{"formula": "OH-covered β-Ga₂O₃(010) (terminal hydroxyl density 5.8 nm⁻², bridging hydroxyl density 5.8 nm⁻²)", "case": "adsorbed product of the step O-H* + MgCp2 → O-Mg(C5H5)* + CpH, surface concentration Γ = 0.73 nm⁻²", "xc": "r2SCAN on r2SCAN+rVV10 geometries", "remark": "the product may have lower forms", "ΔVL on adsorption with respect to the adsorbate-free substrate [eV]": 0.26}